AFQMC predicts that AgKF2 (space group R-3m) has a cohesive energy of 3.332 eV/atom.
AFQMC gives Ga2CdO4 (space group P-42m) a cohesive energy of 4.345 eV/atom.
AFQMC predicts that Ba2SiO4 (space group I4/mmm) has a cohesive energy of 5.710 eV/atom.
AFQMC predicts that BeCdO2 (space group Pmn21) has a cohesive energy of 4.499 eV/atom.